First-principles data

| Compound | System | Theory | Remark | Result |
|---|---|---|---|---|
| initially bare GaN(10-10), after replacing 2 N by 3 O at 1.0 places per nm² | 0.99 nm² cell | r2SCAN+rVV10 | - | mean Bader charge (added O bonded to 3 Ga) -1.33 e; mean O-Ga bond length (added O bonded to 3 Ga) 1.898 Å |
| S-adsorbed Rh(100) (θ = 7.0 S/nm², initially adsorbate-free surface) | 1.15 nm² cell | r2SCAN+rVV10 | its electronic state is in doubt; r2SCAN+rVV10's magnetism here may be an artefact | mean Bader charge (added S bonded to 4 Rh) -0.31 e; mean S-Rh bond length (added S bonded to 4 Rh) 2.317 Å |
| fluorinated bixbyite Y2O3(111), with 3.1 bridging F per nm², after adsorbing 4.1 HF per nm² | 1.94 nm² cell | r2SCAN+rVV10 | a rebuilt layer, which a real surface needn't reach | mean Bader charge (added H bonded to 1 O) 0.57 e; mean H-O bond length (added H bonded to 1 O) 0.963 Å |
| diamond(111), with one H on each top C atom, after replacing 4.6 H per nm² by F | 0.88 nm² cell | r2SCAN+rVV10 | - | mean Bader charge (added F bonded to 1 C) -0.67 e; mean F-C bond length (added F bonded to 1 C) 1.416 Å |